Calculated properties

According to DFT (PBEsol), a rutile TiO2 supercell (16 formula units) containing 1 oxygen vacancy and 2 Al substituting for Ti (most energetically favorable configuration examined, (001) film with +2% biaxial misfit strain, symmetry Cm, ideal rutile parent-cell axes a ≤ b) (remark: not checked against measurements; the rutile cell can't hold a distortion that may lower it; undoped rutile TiO2 comes out much too soft; includes local shifts around the defects) has an average a-axis polar displacement of titanium atoms of 0.028 Å, an average polar shift of Ti in the b direction of 0.028 Å and a site-averaged Ti polar displacement δ_c of 0.052 Å.
According to scalar-relativistic r2SCAN, an isolated neutral F–Cu atom pair (spin-polarized (unrestricted), lowest state found) has a net unpaired electron count at an internuclear distance of 0.45 Å of 0.00, a net unpaired electron count at an internuclear distance of 0.5 Å of 0.00, a net unpaired electron count at an internuclear distance of 0.6 Å of 0.00, a net unpaired electron count at an internuclear distance of 0.7 Å of 0.00, a net unpaired electron count at an internuclear distance of 0.8 Å of 0.00 and a net unpaired electron count at an internuclear distance of 0.9 Å of 0.00.
At the r2SCAN ΔSCF on r2SCAN+rVV10 geometries level, an N atom (bonded to 3 H, and to Hf of the surface) of intact adsorbed NH3 on amorphous HfO2 bearing 6.7 OH groups per square nanometer (surface coverage 0.84 nm⁻²) (remark: its lab check passed, but had no case like this; one small patch, and a learned potential made the glass) shows a N 1s binding energy (referenced to the vacuum level of the adsorbate-free surface, calibrated to one measured line) of 405.18 eV.
According to HSE06-D3(BJ) on r2SCAN+rVV10 geometries, a 4-layer stack of BN in Ab Bc Ca Ac stacking (stacking listed bottom to top, anions in uppercase) (remark: not checked against measurements) has an electrostatic potential jump from the vacuum below to the vacuum above of 230.6 mV and a 2D electric polarization along the upward surface normal of 2.042 pC/m.
According to CCSD(T)//ωB97X-D3(BJ), O-atom loss on electron ionization of gaseous CrO2Cl(NH2) (products: CrOCl(NH2)⁺ + O + 2 e⁻) (remark: not checked against measurements; some of this molecule's thresholds have a large triples correction) has a 0 K thermochemical limit for the reaction of 14.15 eV.
At the ωB97M-V/C-PCM//B3LYP-D4 level, the aqueous cleavage of the Ge-O bond of GeH2(GeH3)-OH (a cluster model of germanium) by F⁻ (3 further explicit waters, etchant at 1 mol/L, an alternative to the lowest path found, associative path) (remark: this method missed its lab check; rough, as a constrained structure stands in for a saddle) shows an activation free energy at 25 °C (largest rise from the reactants or any earlier minimum) of 93.2 kJ/mol.
At the HSE06 on r2SCAN geometries level, interstitially incorporated Al in amorphous AlN (cell average, taking the minimum-energy configuration from each cell) (remark: not checked against measurements; a learned potential made the glass; charge or spin leaves the guest in some cells; an electronic state is unsure) shows an ε(+/0) − E_v of 2.91 eV.
According to transition-state theory on optB88-vdW//r2SCAN+rVV10, the reaction O-H* + MoCl5 → O-MoCl4* + HCl on methylated amorphous SiO2 with 2.8 × 10¹⁴ Si-CH3/cm² and 1.4 × 10¹⁴ OH/cm² (SiOCH model) (at a gas pressure of 10 Pa, in a 1.45 nm² simulation cell) (remark: not checked against measurements; one patch of a glass that a learned potential made; the slab may have a lower form) has an Arrhenius activation energy of the gaseous product's desorption step, 250 °C of 0.28 eV and a lg(k_des/s⁻¹) for gaseous product desorption, T = 250 °C of 11.3.